{"compound": "gallium nitride (GaN)", "system": "H interstitial defect (H_{i}), charge 0, spin 1/2, about C3v symmetry, nucleus: Ga with 4 N at 1.94 to 1.95 Å, 4.06 Å from the atom with the most spin, mean of 3 alike", "method": "r²SCAN on HSE06 geometries", "remark": "this charge is never the stable one", "nuclear quadrupole coupling constant (NQCC) of gallium-69 [MHz]": 2.45, "Voronoi spin population of the atom [electrons]": 0.014}